Simulation summary

| Formula | Space group | System | Method | Remark | Result |
|---|---|---|---|---|---|
| ZnC4H2O4 | No. 15 | P substituting for C (PC) (next to 1 H), on 1 of 16 sublattice sites | DFT (r2SCAN) | - | total magnetization of the cell 1 μ_B; largest atomic spin magnetic moment 0.333 μ_B |
| LiTi3O6 | No. 146 | neutral Ti vacancy (VTi) (site 1 of 3), periodic cell with 40 atoms | hybrid DFT (HSE06) | - | total magnetization of the cell 0.000 μ_B; largest atomic spin magnetic moment 0.000 μ_B |
| K2NiF4-type Ba2ZrO4 | - | In substituting for Zr (InZr), on 1 of 5 sublattice sites | DFT (r2SCAN) | - | total magnetization of the cell 1 μ_B; largest atomic spin magnetic moment 0.144 μ_B |
| chalcopyrite ZnSnAs2 | I-42d | Fe substituting for Sn, 1 in 10 | DFT (LDA) | doubtful: the moment doesn't fit the electron count, so bands are partly filled on this k-mesh | total magnetization of the cell 3.761 μ_B; largest atomic spin magnetic moment 2.846 μ_B |
| Al5P3As2 | No. 5 | neutral P vacancy (VP) (site 2 of 2), periodic cell with 30 atoms | r²SCAN+D3(BJ)-ATM | - | total magnetization of the cell 1 μ_B; largest atomic spin magnetic moment 0.070 μ_B |
| InGa3P2As2 | No. 160 | neutral Ga-on-P antisite (GaP) (site 3 of 4), periodic cell with 48 atoms | DFT (r2SCAN) | doubtful: the moment doesn't fit the electron count, so bands are partly filled on this k-mesh | total magnetization of the cell 1.749 μ_B; largest atomic spin magnetic moment 0.226 μ_B |
| Ba2OTe | No. 129 | Sb substituting for Te (SbTe), 12.5% Sb-doped | LAK | - | total magnetization of the cell 1 μ_B; largest atomic spin magnetic moment 0.269 μ_B |
| Cd2HgS2Te | No. 119 | P substituting for Te (PTe), on 1 of 5 sublattice sites | DFT (PBEsol) | doubtful | total magnetization of the cell 0.498 μ_B; largest atomic spin magnetic moment 0.108 μ_B |
| H4NI | No. 129 | Te substituting for I (TeI), on 1 of 8 sublattice sites | rVV10 | doubtful | total magnetization of the cell 0.333 μ_B; largest atomic spin magnetic moment 0.122 μ_B |
| MgZnSnO4 | No. 8 | neutral Sn vacancy (VSn) (6-fold site), periodic cell with 28 atoms | optPBE-vdW | - | total magnetization of the cell 3.999 μ_B; largest atomic spin magnetic moment 0.552 μ_B |
| tetragonal scheelite bismuth vanadium tetraoxide | - | Co substituting for Bi (Co_Bi), on 1 of 4 sublattice sites | DFT (PBEsol) | - | total magnetization of the cell 4 μ_B; largest atomic spin magnetic moment 2.714 μ_B |
| KPbP | No. 186 | C substituting for P (CP), 25% C-doped | DFT (PBEsol) | doubtful | total magnetization of the cell 0.225 μ_B; largest atomic spin magnetic moment 0.130 μ_B |
| Li2MgCoF6 | No. 146 | Na substituting for Li (NaLi) (6-fold site), on 1 of 8 sublattice sites | MS0 | - | total magnetization of the cell 12 μ_B; largest atomic spin magnetic moment 2.782 μ_B |
| Np4SO3 | Pm-3m | Se substituting for S, 1 in 4 | PBEsol+U | - | total magnetization of the cell 66.26 μ_B; largest atomic spin magnetic moment 3.536 μ_B |
| Zn4S3Te | R3m | neutral Zn vacancy (site 4 of 4), 32-atom cell | PBEsol+D3(BJ) | doubtful | total magnetization of the cell 0.221 μ_B; largest atomic spin magnetic moment 0.051 μ_B |
| Sr3Al2MoO9 | No. 164 | neutral Mo-on-Al antisite (MoAl), periodic cell with 45 atoms | DFT (r2SCAN) | - | total magnetization of the cell 3 μ_B |